Simulation summary

crystal  symmetry  measured  method  result
MgHg2Cd2Te5  I-4m2  -  r2SCAN+rVV10 with independent particles and G0W0's gap, at long wavelengths  long-wave birefringence by independent particles 0.037; long-wave refractive index by independent particles 2.85
Zn2GeSe4  I-42m  -  r2SCAN with independent particles and HSE06's gap, at long wavelengths  long-wave birefringence by independent particles 0.016; long-wave refractive index by independent particles 2.55
In2O3  Pnma  In2O3 (Ia-3): refractive index = 2.043 (single crystal, at 800 nm)  r2SCAN+rVV10 with independent particles and HSE06's gap, at long wavelengths  long-wave birefringence by independent particles 0.022; long-wave refractive index by independent particles 2.21
CuP2  P21/c  -  r2SCAN with independent particles and HSE06's gap, at long wavelengths  long-wave birefringence by independent particles 0.125; long-wave refractive index by independent particles 3.63
RbMo3Cl7  C2/c  -  r2SCAN+U+rVV10 with independent particles and r2SCAN+U+rVV10's gap, at long wavelengths  long-wave birefringence by independent particles 0.032; long-wave refractive index by independent particles 2.30
LaBi7Ti6O24  P1  -  r2SCAN with independent particles and HSE06's gap, at long wavelengths  long-wave birefringence by independent particles 0.047; long-wave refractive index by independent particles 2.32
GePN3  Cc  -  r2SCAN with independent particles and HSE06's gap, at long wavelengths  long-wave birefringence by independent particles 0.092; long-wave refractive index by independent particles 2.01
Hg2WO4  C2/c  -  r2SCAN with independent particles and HSE06's gap, at long wavelengths  long-wave birefringence by independent particles 0.410; long-wave refractive index by independent particles 2.33
bismite (Bi2O3)  -  refractive index = 2.45 (monoclinic, at 589 nm, only one index listed)  r2SCAN with independent particles and HSE06's gap, at long wavelengths  long-wave birefringence by independent particles 0.107; long-wave refractive index by independent particles 2.33
CuPt-ordered Ga0.5Al0.5As  -  -  r2SCAN with independent particles and HSE06's gap, at long wavelengths  long-wave birefringence by independent particles 0.010; long-wave refractive index by independent particles 3.03
GeVO4  I41md  -  r2SCAN+U with independent particles and r2SCAN+U's gap, at long wavelengths  long-wave birefringence by independent particles 0.059; long-wave refractive index by independent particles 2.53
ScGaO3  C2/m  -  r2SCAN with independent particles and HSE06's gap, at long wavelengths  long-wave birefringence by independent particles 0.066; long-wave refractive index by independent particles 1.89
La2Zr2O5Se2  I4/mmm  -  r2SCAN with independent particles and HSE06's gap, at long wavelengths  long-wave birefringence by independent particles 0.020; long-wave refractive index by independent particles 2.29
ordered Mg0.2Cd0.8S  I-4  -  r2SCAN with independent particles and G0W0's gap, at long wavelengths  long-wave birefringence by independent particles 0.001; long-wave refractive index by independent particles 2.18
Mg3ZnTe4  I-42m  -  r2SCAN+rVV10 with independent particles and G0W0's gap, at long wavelengths  long-wave birefringence by independent particles 0.000; long-wave refractive index by independent particles 2.27
γ-MgH2  Pbcn  MgH2 (P42/mnm): refractive index = 1.95 (at 589 nm, middle principal value)  r2SCAN with independent particles and HSE06's gap, at long wavelengths  long-wave birefringence by independent particles 0.017; long-wave refractive index by independent particles 1.87
Ca3Cr2O7  Cmc21  -  r2SCAN+U with independent particles and r2SCAN+U's gap, at long wavelengths  long-wave birefringence by independent particles 0.463; long-wave refractive index by independent particles 2.67
Y3In2Ga3O12 garnet  -  -  an independent-particle absorption spectrum (r2SCAN, shifted to HSE06's gap)  long-wave birefringence by independent particles 0.000; spread of the onset of absorption between polarisations 0.00 eV; long-wave refractive index by independent particles 1.90; electronic permittivity by independent particles 3.61; absorption coefficient at 589 nm 0.00 per μm; birefringence at 589 nm, if that lies below the direct gap 0.000
In8SiO14  Pmc21  -  r2SCAN with independent particles and HSE06's gap, at long wavelengths  long-wave birefringence by independent particles 0.006; long-wave refractive index by independent particles 1.88
β-Bi2Ti4O11  -  -  r2SCAN with independent particles and HSE06's gap, at long wavelengths  long-wave birefringence by independent particles 0.110; long-wave refractive index by independent particles 2.35
Te2Se  P63mc  -  r2SCAN with independent particles and HSE06's gap, at long wavelengths  long-wave birefringence by independent particles 0.129; long-wave refractive index by independent particles 6.16
chalcopyrite MgSiP2  I-42d  -  r2SCAN+rVV10 with independent particles and HSE06's gap, at long wavelengths  long-wave birefringence by independent particles 0.020; long-wave refractive index by independent particles 2.77
PbZr3O4F6  Fm-3m  -  r2SCAN with independent particles and HSE06's gap, at long wavelengths  long-wave birefringence by independent particles 0.000; long-wave refractive index by independent particles 1.96
ordered AgAlTe0.5Se1.5  C2  -  r2SCAN with independent particles and HSE06's gap, at long wavelengths  long-wave birefringence by independent particles 0.071; long-wave refractive index by independent particles 2.51
In2SnTe  I-42d  -  r2SCAN with independent particles and HSE06's gap, at long wavelengths  long-wave birefringence by independent particles 0.098; long-wave refractive index by independent particles 3.70
As2Te2Se  R-3m  -  an independent-particle absorption spectrum (r2SCAN+rVV10, shifted to G0W0's gap)  long-wave birefringence by independent particles 0.872; spread of the onset of absorption between polarisations 0.01 eV; long-wave refractive index by independent particles 5.95; electronic permittivity by independent particles 35.40; limiting solar efficiency of a film 100 nm thick 18.4 %; calculated height of the onset of absorption above the band gap 0.23 eV
Rb5AsS4Br2  Amm2  -  r2SCAN with independent particles and HSE06's gap, at long wavelengths  long-wave birefringence by independent particles 0.013; long-wave refractive index by independent particles 1.76
LiCu5I6  C2  -  r2SCAN with independent particles and HSE06's gap, at long wavelengths  long-wave birefringence by independent particles 0.002; long-wave refractive index by independent particles 2.20
ordered Sc0.25Al0.75N  I-42m  -  r2SCAN with independent particles and HSE06's gap, at long wavelengths  long-wave birefringence by independent particles 0.001; long-wave refractive index by independent particles 2.16
Al2V4O9  P-3c1  -  r2SCAN with independent particles and HSE06's gap, at long wavelengths  long-wave birefringence by independent particles 0.847; long-wave refractive index by independent particles 2.64
CuNbO3F  P-1  -  r2SCAN+U with independent particles and r2SCAN+U's gap, at long wavelengths  long-wave birefringence by independent particles 0.283; long-wave refractive index by independent particles 2.13
pyrophanite (MnTiO3)  -  size of the birefringence = 0.27 (pyrophanite, at 589 nm), refractive index = 2.481 (pyrophanite, at 589 nm, in the basal plane)  r2SCAN+U with independent particles and r2SCAN+U's gap, at long wavelengths  long-wave birefringence by independent particles 0.129; long-wave refractive index by independent particles 2.38